Simulation summary

| crystal | case | theory | remark | result |
|---|---|---|---|---|
| a-ZrO<sub>2</sub> with a crystalline HfAlC<sub>2</sub> overlayer | - | r²SCAN | a learned potential made the glass; this method failed its lab check | effective gate work function φ<sub>m</sub>,eff 3.588 eV |
| RbTbS<sub>2</sub>(10-14) [R-3m] on Ta<sub>2</sub>O<sub>5</sub>(100) [C2/c] | - | r2SCAN+rVV10 | - | W<sub>sep</sub> 0.68 J/m2; smallest cross-interface atomic separation 2.37 angstrom; interface dipole (ID) -1.00 eV |
| GaN covered by a-Sc<sub>0.9</sub>Ti<sub>0.1</sub>O<sub>1.55</sub> | - | dielectric-dependent PBE0 | a learned potential made the glass | computed band-gap energy of the gate insulator 5.872 eV |
| PbCl<sub>2</sub>(001) [Pnma] on MoO<sub>3</sub>(100) [Pnma] | - | r2SCAN+rVV10 | - | W<sub>sep</sub> 0.22 J/m2; smallest cross-interface atomic separation 2.91 angstrom; interface dipole (ID) 0.04 eV |
| AlGaN (25% Al)–InAlN (12.5% In) heterointerface on a (0001) GaN substrate | - | HSE06 + SOC | - | conduction band step from Al<sub>0.25</sub>Ga<sub>0.75</sub>N to In<sub>0.125</sub>Al<sub>0.875</sub>N 0.358 eV; computed band gap of Al<sub>0.25</sub>Ga<sub>0.75</sub>N 3.683 eV; computed band gap of In<sub>0.125</sub>Al<sub>0.875</sub>N 4.338 eV |
| P21/m MoTe2(001) on Pm-3m NdCd(111) | - | r2SCAN+rVV10 | - | W<sub>sep</sub> 1.28 J/m2; smallest cross-interface atomic separation 2.97 angstrom; Φ(MoTe<sub>2</sub>) − Φ(NdCd) 2.25 eV |
| MgAl2S4 on HfNBr | - | r2SCAN+rVV10 with HSE06 band edges | this method failed a lab check: barrier for holes | valence band step from MgAl<sub>2</sub>S<sub>4</sub> to HfNBr -1.052 eV |
| 4H-SiC covered by a-Sm<sub>0.7</sub>Nb<sub>0.3</sub>O<sub>1.8</sub> | - | dielectric-dependent PBE0 | a learned potential made the glass; 4f levels left out | computed band-gap energy of the gate insulator 5.380 eV |
| NiSi(100) film on Si(111) substrate, Sc on the Ni site at the interface | 1.3×10¹⁴ cm⁻² | r²SCAN | another sort of site lies lower; the contact is strongly strained; an idealized interface; this method failed its lab check | energy of the interstitial configuration in the interior of silicon, measured from the primary interface site 2.03 eV; ΔE vs. main interface site (Ni site, NiSi atomic layer 1) 0.23 eV; E<sub>rel</sub> (Si site, NiSi atomic layer 2, main interface site = 0) -0.80 eV; E(Ni site, 4th atomic layer of NiSi) − E(main interface site) 0.00 eV; ΔE (substituting for Ni in bulk NiSi, relative to the main interface site) 1.26 eV; ΔE (substituting for Si in bulk NiSi, relative to the main interface site) 0.46 eV |
| CoAl on AlP(110) | - | r2SCAN with HSE06 band edges | this method failed a lab check: a barrier's change between two contacts on one III–V crystal; this method failed a lab check: a barrier's change between two nitrides or other such compounds on Si or Ge | n-type Schottky barrier 0.50 eV; p-type Schottky barrier 1.76 eV |
| Pt<sub>3</sub>Sn(111)–β-gallia-type Al<sub>2</sub>O<sub>3</sub>(100) interface | - | r2SCAN+rVV10 | this method failed a lab check: a work of adhesion's change between two substrates | W<sub>sep</sub> 0.56 J/m2; W<sub>ad</sub> (capped at 2γ_metal) 0.56 J/m2; Young's contact angle 132 deg |
| P4/nmm PrOI(001) on Ia-3 Mg3P2(110) | - | r2SCAN+rVV10 with HSE06 band edges | 4f levels left out | valence band step from Mg<sub>3</sub>P<sub>2</sub> to PrOI -1.59 eV; conduction band step from Mg<sub>3</sub>P<sub>2</sub> to PrOI 0.50 eV |
| GaN covered by a-Sn<sub>0.7</sub>Si<sub>0.3</sub>O<sub>2</sub> | - | dielectric-dependent PBE0 | a learned potential made the glass | computed band-gap energy of the gate insulator 4.400 eV |
| Sb<sub>2</sub>S<sub>3</sub>(100) [Pnma] on BaTe<sub>3</sub>(001) [P-42<sub>1</sub>m] | - | r2SCAN+rVV10 | - | W<sub>sep</sub> 0.22 J/m2; smallest cross-interface atomic separation 3.15 angstrom; interface dipole (ID) -0.14 eV |
| SiGe<sub>3</sub> covered by a-Hf<sub>0.7</sub>Ga<sub>0.3</sub>O<sub>1.85</sub> | - | r²SCAN | a learned potential made the glass; this method failed its lab check | gate insulator density ρ<sub>ins</sub> 7.637 g/cm3; ε<sub>inf</sub> (insulator) 3.803 |
| Pb<sub>3</sub>O<sub>4</sub>(110) [Pbam] on BN(0001) [P6<sub>3</sub>/mmc] | - | r2SCAN+rVV10 | - | W<sub>sep</sub> 0.31 J/m2; smallest cross-interface atomic separation 3.15 angstrom; interface dipole (ID) 0.23 eV |